crystal, case, theory, remark, result
"In-Ga-Zn oxide (amorphous, 3:1:2 metal atomic ratio)", "In atom (bonded to 6 O; to 5 O without the defect; 3.85 Å from the defect) at an O vacancy holding one H (charge -1; as H on metal; the missing O was bonded to 2 In and 2 Zn; nearest metals In at 1.3 Å, In at 1.7 Å, In at 2.8 Å, Zn at 3.8 Å and Ga at 3.8 Å)", r²SCAN, "such values missed their lab check, which had only other elements; a learned potential made the glass; metals trap two of the electrons, and in HSE06 such forms are almost never as stable as charge +1", quadrupole coupling constant C_Q of ¹¹⁵In 184 MHz; EFG tensor asymmetry 0.81
amorphous InGaZnO4, "In atom (bonded to 6 O; 3.58 Å from the defect) at an O vacancy holding one H (charge +1; as H on metal; the missing O was bonded to 1 In, 2 Ga and 1 Zn; nearest metals Zn at 2.0 Å, Ga at 2.2 Å, In at 2.3 Å, Zn at 3.3 Å and Ga at 3.4 Å)", LAK on r2SCAN geometries, "such values missed their lab check, which had only other elements; a learned potential made the glass; includes a lasting rearrangement of the glass", quadrupole coupling constant C_Q of ¹¹⁵In -221 MHz
a-InZnO (In:Zn = 1:2), "In atom (bonded to 5 O; to 6 O without the defect; 2.19 Å from the defect) at an O vacancy (charge 0; the missing O was bonded to 2 In and 3 Zn; nearest metals Zn at 2.0 Å, In at 2.0 Å, Zn at 2.1 Å, In at 2.2 Å and Zn at 2.5 Å)", r²SCAN, "such values missed their lab check, which had only other elements; a learned potential made the glass; it may ionize in a larger cell; the sign means little, as η is near 1", quadrupole coupling constant C_Q of ¹¹⁵In 221 MHz; EFG tensor asymmetry 0.94
"In-Ga-Zn oxide (amorphous, 1:1:4 metal atomic ratio)", "In atom (bonded to 6 O; to 5 O without the defect; 1.85 Å from the defect) at an O vacancy (charge +2; the missing O was bonded to 2 In, 1 Ga and 1 Zn; nearest metals In at 1.9 Å, Zn at 2.0 Å, Ga at 2.4 Å, In at 2.6 Å and Zn at 3.2 Å)", LAK on r2SCAN geometries, "such values missed their lab check, which had only other elements; a learned potential made the glass", quadrupole coupling constant C_Q of ¹¹⁵In 207 MHz
amorphous In-Ga-Zn oxide (In:Ga:Zn = 2:1:1), "In atom (neighbours O at 2.05, 2.15, 2.20 and 2.20 Å; H at 1.80 Å; nearest metal In at 3.28 Å; 1.8 Å from the defect) at interstitial H (charge -1; as H on metal; nearest metals In at 1.8 Å, Ga at 2.4 Å, In at 2.6 Å, In at 3.2 Å and Zn at 3.4 Å)", LAK on r2SCAN geometries, "such values missed their lab check, which had only other elements; a learned potential made the glass; usually not the lowest form at this charge; includes a lasting rearrangement of the glass", quadrupole coupling constant C_Q of ¹¹⁵In -230 MHz; EFG tensor asymmetry 0.27
In2O3 in the amorphous phase, "In atom (bonded to 5 O at 2.05 to 2.22 Å), quenched, defect-free, sample ID 2", HSE06 on r2SCAN geometries, "such values missed their lab check, which had only other elements; a learned potential made the glass", quadrupole coupling constant C_Q of ¹¹⁵In 360 MHz
a-InGaO (In:Ga = 3:1), "In atom (bonded to 5 O; to 6 O without the defect; 2.64 Å from the defect) at interstitial H (charge -1; as a hydroxyl; nearest metals In at 2.6 Å, In at 2.6 Å, In at 2.7 Å, Ga at 2.8 Å and Ga at 2.9 Å)", LAK on r2SCAN geometries, "such values missed their lab check, which had only other elements; a learned potential made the glass; it may ionize in a larger cell; metals trap two of the electrons, and in HSE06 such forms are almost never as stable as charge +1", quadrupole coupling constant C_Q of ¹¹⁵In 120 MHz
"In-Ga-Zn oxide (amorphous, 5:1:3 metal atomic ratio)", "In atom (bonded to 5 O; to 6 O without the defect; 2.36 Å from the defect) at an O vacancy holding two H (charge 0; as two H on metals; the missing O was bonded to 3 In and 1 Ga; nearest metals Ga at 1.9 Å, In at 2.3 Å, In at 2.3 Å, In at 2.4 Å and In at 3.5 Å)", LAK on r2SCAN geometries, "such values missed their lab check, which had only other elements; a learned potential made the glass", quadrupole coupling constant C_Q of ¹¹⁵In 155 MHz
a-InZnO (In:Zn = 1:1), "In atom (bonded to 5 O at 2.08 to 2.21 Å), quenched, defect-free, sample ID 1", r2SCAN with semicore states, "such values missed their lab check, which had only other elements; a learned potential made the glass", quadrupole coupling constant C_Q of ¹¹⁵In 379 MHz
"In-Ga-Zn oxide (amorphous, 4:1:1 metal atomic ratio)", "In atom (bonded to 6 O; 2.43 Å from the defect) at interstitial H (charge -1; as a hydroxyl; nearest metals In at 2.4 Å, Zn at 2.6 Å, In at 2.8 Å, In at 2.8 Å and In at 3.1 Å)", r²SCAN, "such values missed their lab check, which had only other elements; a learned potential made the glass; metals trap two of the electrons, and in HSE06 such forms are almost never as stable as charge +1; includes a lasting rearrangement of the glass", quadrupole coupling constant C_Q of ¹¹⁵In -180 MHz; EFG tensor asymmetry 0.74
"In-Ga-Zn oxide (amorphous, 4:2:3 metal atomic ratio)", "In atom (with a share of the trapped electrons; neighbours O at 2.09, 2.16 and 2.33 Å; nearest metal Zn at 2.63 Å; 4.2 Å from the defect) at interstitial H (charge -1; as a hydroxyl; nearest metals Ga at 2.2 Å, Zn at 2.2 Å, Ga at 2.5 Å, Zn at 2.6 Å and In at 3.1 Å)", LAK on r2SCAN geometries, "such values missed their lab check, which had only other elements; a learned potential made the glass; metals trap two of the electrons, and in HSE06 such forms are almost never as stable as charge +1; includes a lasting rearrangement of the glass", quadrupole coupling constant C_Q of ¹¹⁵In -428 MHz; EFG tensor asymmetry 0.45
"In-Ga-Zn oxide (amorphous, 3:1:1 metal atomic ratio)", "In atom (with a share of the trapped electrons; neighbours O at 2.15, 2.18, 2.21, 2.22 and 2.25 Å; nearest metal In at 2.89 Å; 2.55 Å from the defect) at interstitial H (charge -1; as a hydroxyl; nearest metals Zn at 2.3 Å, Zn at 2.5 Å, In at 2.5 Å, In at 2.8 Å and Ga at 3.0 Å)", LAK on r2SCAN geometries, "such values missed their lab check, which had only other elements; a learned potential made the glass; metals trap two of the electrons, and in HSE06 such forms are almost never as stable as charge +1; includes a lasting rearrangement of the glass", quadrupole coupling constant C_Q of ¹¹⁵In 132 MHz; EFG tensor asymmetry 0.81
"In-Ga-Zn oxide (amorphous, 1:3:2 metal atomic ratio)", "In atom (bonded to 6 O; to 5 O without the defect; 3.74 Å from the defect) at an O vacancy holding one H (charge +1; as H on metal; the missing O was bonded to 3 Ga and 1 Zn; nearest metals Ga at 1.8 Å, Ga at 2.2 Å, Ga at 2.3 Å, Zn at 2.3 Å and Ga at 2.9 Å)", HSE06 on r2SCAN geometries, "such values missed their lab check, which had only other elements; a learned potential made the glass", quadrupole coupling constant C_Q of ¹¹⁵In 255 MHz
"In-Ga-Zn oxide (amorphous, 1:4:1 metal atomic ratio)", "In atom (bonded to 5 O; to 6 O without the defect; 2.46 Å from the defect) at an O vacancy holding two H (charge 0; as two H on metals; the missing O was bonded to 1 In and 2 Ga; nearest metals Ga at 2.1 Å, Ga at 2.4 Å, In at 2.5 Å, Ga at 2.9 Å and Ga at 3.3 Å)", LAK on r2SCAN geometries, "such values missed their lab check, which had only other elements; a learned potential made the glass", quadrupole coupling constant C_Q of ¹¹⁵In 265 MHz
amorphous In-Ga-Zn oxide (In:Ga:Zn = 10:1:1), "In atom (bonded to 6 O; 3.53 Å from the defect) at an O vacancy (charge +2; the missing O was bonded to 3 In; nearest metals In at 1.9 Å, In at 2.2 Å, In at 2.6 Å, In at 3.5 Å and In at 3.7 Å)", r²SCAN, "such values missed their lab check, which had only other elements; a learned potential made the glass; the structure isn't a minimum in HSE06; includes a lasting rearrangement of the glass", quadrupole coupling constant C_Q of ¹¹⁵In -206 MHz; EFG tensor asymmetry 0.69
a-InZnO (In:Zn = 2:1), "In atom (bonded to 5 O; 2.84 Å from the defect) at an O vacancy (charge 0; the missing O was bonded to 3 In; nearest metals In at 1.7 Å, In at 1.8 Å, In at 2.8 Å, In at 3.3 Å and In at 3.7 Å)", LAK on r2SCAN geometries, "such values missed their lab check, which had only other elements; a learned potential made the glass", quadrupole coupling constant C_Q of ¹¹⁵In 327 MHz